optB88-vdW gives Ga$_3$AlPN$_3$ (space group Pm, #6) (remark: doubtful: it includes the strain energy of another functional's geometry) an energy of mixing ΔE$_{mix}$ (reference states: Ga$_3$AlN$_4$ and Ga$_3$AlP$_4$, both in space group Pmm2) of 158.9 meV atom⁻¹.